Calculated properties

We ran r2SCAN+U on MnAlF₇ [P2₁/c, #14] and found that its mass that the first step gives off as F2 is 8.8 %.
When MnZrF₈ [Cmmm, #65] is calculated with r2SCAN, the mass that the first step gives off as F2 is 6.4 %.
We ran r2SCAN on BeMnF₆ [Cc, #9] and found that its mass that the first step gives off as F2 is 10.7 %.
We ran r2SCAN+U on MgCrF₇ [Imma, #74] and found that its mass that the first step gives off as F2 is 9.1 %.